Task: estimate the HSE06 result for interstitial O in B4C (space group Cm).
Answer: d_min(O–B), q = 0 1.38 Å

Q: What does DD-RSH-CAM give for an oxygen interstitial in hexagonal BN?
A: The d_min(O–B), q = 0 is 1.43 Å, the d_min(O–B), q = -1 is 1.52 Å and the d_min(O–B), q = -2 is 1.55 Å.